DFT results

- SnSi2Ge3(010) slab (Cm), 4.0 Å film with H-terminated surfaces: HSE06 ionization potential 5.39 eV
- hcp In (P63/mmc), aluminum on a lattice site, 1 in every 36 substituted: r2SCAN (remark: doubtful: it includes the strain energy of another functional's geometry) substitution energy 0.60 eV
- orthorhombic PdSi(010) slab, film thickness 5.2 Å: PBE electron work function 4.48 eV
- Pb, (0001) film, about 12 Å thick, with Cd for the outermost Pb: PBE electron work function 3.74 eV
- TiAl2, (001) slab, ca. 12 Å thick, outermost aluminum exchanged for silicon: LDA density of states within about 0.2 eV of the Fermi energy 0.531 states/eV per atom
- Au2Cu (P-3m1): PET-MAD-S 1.6 (machine-learned potential) E_form 0.01 eV/atom
- InGaSe2, silicon substitutional on gallium in a sheet, 1 in every 9 substituted: PBE (remark: doubtful) electron work function 3.67 eV
- Fe3Co2Ni (P4/mmm): LDA unit-cell edge length a 2.810 angstrom, lattice constant c 8.033 angstrom
- CdHgS2 (R3m): HSE06 computed Eg (direct) 1.053 eV
- PtPd(110) slab (I41/amd), film thickness 8.4 Å: EAM (force field) surface energy σ 2.20 J/m^2
- Ga3AlN3P (Cm), (010) surface, 5.0 Å film: r2SCAN conduction band minimum below the vacuum level 3.82 eV
- NaLiH2 (P4/mmm): HSE06 computed bandgap energy 4.74 eV